Simulation summary

Calculations on TaNbPt$_{2}$Zn$_{8}$ (space group C2/m) with HSE06 yield a calculated band-gap energy of 0.00 eV.

With TM, we obtain for In$_{2}$B$_{4}$N$_{3}$P$_{3}$ (space group C222) a calculated band-gap energy of 0.00 eV.